First-principles data

## orthorhombic SiAs2 in Pbam, No. 55
the Wannier-Mott model (on r2SCAN's masses and permittivity) results
remark: by the Wannier-Mott model
calculated excitonic binding energy entering the optical bandgap: 0.03 eV

## ordered ZnSe0.75S0.25 in P-43m, No. 215
the Wannier-Mott model (on r2SCAN's masses and permittivity) results
remark: by the Wannier-Mott model
calculated excitonic binding energy entering the optical bandgap: 0.04 eV

## MgAl2GeN4 in I-42m
the Wannier-Mott model (on r2SCAN's masses and permittivity) results
remark: by the Wannier-Mott model
calculated excitonic binding energy entering the optical bandgap: 0.16 eV

## CaPr2Te4 in I-42d, No. 122
the Wannier-Mott model (on r2SCAN's masses and permittivity) results
remark: by the Wannier-Mott model; 4f levels left out
calculated excitonic binding energy entering the optical bandgap: 0.03 eV

## ordered BeTe0.5Se0.5 in I-42d, No. 122
the Wannier-Mott model (on r2SCAN's masses and permittivity) results
remark: by the Wannier-Mott model
calculated excitonic binding energy entering the optical bandgap: 0.06 eV